Computed values

compound  space group  case  lab value  functional  remark  result
Zr₃Rh₂PdAl₃  No. 189  -  -  DFT (r2SCAN)  -  formation energy per atom -0.9 eV atom⁻¹
TiPt₃Se₈  No. 164  -  -  optB88-vdW  -  N(E) within ~0.4 eV of E_F 0.285 states/eV per atom
Cu₃PSe₄  No. 121  Ge substitutional on P (Ge_P), site fraction 1/4  -  r2SCAN+D3(BJ)-ATM  -  substitution energy E_sub -0.8 eV
CsRbTlBi  Imm2  -  -  hybrid DFT (HSE06)  -  theoretical minimum direct band gap 0.880 eV
TiAu₂  No. 139  Rh substitutional on Ti (Rh_Ti), site fraction 1/9  -  MACE-MPA-0 (machine-learned potential)  -  substitution energy E_sub 1.6 eV
Ti4SnBiN2  P-6m2  (11-20) surface, 4.8 Å film  -  hybrid DFT (HSE06)  doubtful: the k-mesh, or the interpolation on it, may be too coarse  electron work function 3.8 eV
HfTi₄C₂N₃  No. 107  Nb substitutional on Hf (Nb_Hf), site fraction 1/5  -  rev-vdW-DF2  -  N(E) within ~0.4 eV of E_F 0.341 states/eV per atom
cubic BaF₂  No. 225  (110) surface, 8.7-Å-thick slab  BaF2 (Fm-3m): surface energy = 0.28 J/m² (experimental)  PBEsol+D3  -  γ_surf 0.6 J/m2
La2SiO5  P21/c  B substituting for Si, 1 in 4  La2SiO5 (P21/c): optical gap = 4.94 eV (undoped, indirect-allowed Tauc plot, diffuse reflectance)  DFT (PBEsol)  -  theoretical maximum gap around the Fermi energy 4.228 eV; theoretical energy gap between occupied and unoccupied states 0.248 eV
Ga₃AlP₂NAs  No. 6  -  -  hybrid DFT (HSE06)  doubtful: it includes the strain energy of another functional's geometry  formation energy per atom -0.4 eV atom⁻¹
TiVSi  No. 129  -  -  WC  -  theoretical band-gap energy 0.0 eV
HfZrSn₂O₈  No. 6  neutral Zr-on-Sn antisite (Zr_Sn) (site 1 of 2), supercell size: 24 atoms, reference: pure elements  -  DFT (LDA)  doubtful: it includes the strain energy of another functional's geometry  E_form -5.9 eV
Ru₃Co₆Cu₅  No. 156  Ag substitutional on Ru (Ag_Ru) (site 2 of 3), Ag doping level: 16.7%  -  DFT (PBEsol)  doubtful: the cells may be in different spin or electronic states, so their differences needn't come from the stated change  total magnetic moment per cell 14.82 Bohr magnetons
SrCaAu₂Sn₂  No. 164  (112̄0) surface, 4.8-Å-thick slab  -  HSE12s  -  electron work function 3.4 eV
SrTiO3  R-3  (11-20) surface, 8.0 Å film  SrTiO3 (Pm-3m): electron affinity = 3.9 eV  r2SCAN+D3(BJ)-ATM+SOC  -  conduction band minimum below the vacuum level 2.0 eV
PuRu₂  No. 227  Mn substitutional on Ru (Mn_Ru), site fraction 1/16  -  DFT (PBEsol)  -  N(E) within ~0.4 eV of E_F 2.229 states/eV per atom; spin polarization near E_F 60.58 %; total magnetic moment per cell 34.62 Bohr magnetons; highest spin magnetic moment among all atomic sites 4.589 Bohr magnetons